Simulation summary

At the LAK level, Ca2LaTaO6 [Pmm2] (remark: doubtful: it includes the strain energy of another functional's geometry) shows a formation enthalpy of -3.2 eV atom⁻¹.
According to PBE, an isolated sheet of MoSeTe (uniaxially strained in-plane by -1.2%, normal to a shortest lattice vector) has a calculated Eg of 1.2 eV.